MnFePtNi (space group Pmmm, orthorhombic) | DFT-PBE | heat of formation: -0.1 eV/atom
HfTi5N6 (space group P-6m2, hexagonal) | MACE-MPA-0 (machine-learned potential) | heat of formation: -1.7 eV/atom
ScGa2In3N6 (space group C2/m, monoclinic) | SevenNet-0 (machine-learned potential) | heat of formation: -0.2 eV/atom
In7PAs6 (space group R3m) | SevenNet-0 (machine-learned potential) | heat of formation: -0.2 eV/atom
delafossite CuAlO2 (space group R-3m) | SevenNet-l3i5 (machine-learned potential) | heat of formation: -2.1 eV/atom
Hg2AsI (space group P3m1, trigonal) | DFT-PBEsol | heat of formation: -0.1 eV/atom
Ti2MoIrSi4 (space group Pm, monoclinic) | PET-MAD-S 1.6 (machine-learned potential) | heat of formation: -0.5 eV/atom
NbC (niobium carbide) (space group P-6m2, hexagonal) | DFT-PBE | heat of formation: -0.2 eV/atom; vs measured: NbC (Fm-3m): formation enthalpy -138 kJ/mol (298 K)
InAl2GaAs3Sb (space group P1, triclinic), ordered, space group P1, 58% unlike pairs | DFT-PBEsol (remark: doubtful: it relaxed to a cell whose proportions differ from the given one's by over 8%) | heat of formation: -0.3 eV/atom
In2AsSb (space group P-4m2, tetragonal) | DFT-r2SCAN | heat of formation: -0.3 eV/atom
TaRuC2 (space group P4/mmm, tetragonal) | SCAN | heat of formation: 0.2 eV/atom
GdPd6As4 (space group P-6m2) | PBE+U | heat of formation: -0.6 eV/atom
FeRhPd2 (space group Fm-3m, cubic) | MACE-MPA-0 (machine-learned potential) | heat of formation: 0.1 eV/atom
CrNbTe4 (space group P2/m, monoclinic) | rev-vdW-DF2 | heat of formation: -0.3 eV/atom
SrCdSn2O6 (space group R3, rhombohedral) | MACE-MPA-0 (machine-learned potential) | heat of formation: -2.0 eV/atom
ScZnAlO4 (space group R3m, rhombohedral) | DFT-PBEsol | heat of formation: -2.8 eV/atom